{"formula": "MnFeCo2Ni6", "sg": "Pm", "xc": "MEAM (force field)", "transverse speed of sound in a polycrystal [km/s]": 3.041, "elastic Debye temperature [K]": 452.9}
{"formula": "Sr₂PdPtGe₆", "sg": "Amm2, No. 38", "xc": "SevenNet-l3i5 (machine-learned potential)", "transverse speed of sound in a polycrystal [km/s]": 1.532, "elastic Debye temperature [K]": 185.8}
{"formula": "SnGe4SiN8", "sg": "R3m", "xc": "PBEsol", "transverse speed of sound in a polycrystal [km/s]": 5.038, "elastic Debye temperature [K]": 764.6}
{"formula": "Na3TaSe2S2", "sg": "Fmm2", "xc": "HSE06", "transverse speed of sound in a polycrystal [km/s]": 1.376, "elastic Debye temperature [K]": 148.0}
{"formula": "Nb₂MoO₈", "sg": "P1, No. 1", "xc": "PBEsol", "transverse speed of sound in a polycrystal [km/s]": 3.515, "elastic Debye temperature [K]": 487.7}
{"formula": "BaSrPdPtH₈", "sg": "Cm, No. 8", "xc": "MACE-MPA-0 (machine-learned potential)", "transverse speed of sound in a polycrystal [km/s]": 1.746, "elastic Debye temperature [K]": 241.9}
{"formula": "Ba₂SrCaC₄O₁₂", "sg": "Pm, No. 6", "xc": "MACE-MPA-0+D3(BJ) (machine-learned potential)", "transverse speed of sound in a polycrystal [km/s]": 2.553, "elastic Debye temperature [K]": 351.1}
{"formula": "La₂Al₂Se₃S", "sg": "Cm, No. 8", "xc": "PBEsol", "transverse speed of sound in a polycrystal [km/s]": 2.740, "elastic Debye temperature [K]": 316.8}
{"formula": "Ti₂Ni₅Pd", "sg": "I4/mmm, No. 139", "xc": "EAM (force field)", "transverse speed of sound in a polycrystal [km/s]": 2.311, "elastic Debye temperature [K]": 328.4}
{"formula": "Fe6SbSi", "sg": "P4/mmm", "xc": "PBEsol", "transverse speed of sound in a polycrystal [km/s]": 2.980, "elastic Debye temperature [K]": 439.4}
{"formula": "LuTaO₄", "sg": "Cmc2₁, No. 36", "xc": "HSE06", "transverse speed of sound in a polycrystal [km/s]": 2.808, "elastic Debye temperature [K]": 393.7}
{"formula": "Li₃ClIBr", "sg": "Cc, No. 9", "xc": "PET-OMAD-S (machine-learned potential)", "transverse speed of sound in a polycrystal [km/s]": 1.432, "elastic Debye temperature [K]": 164.1}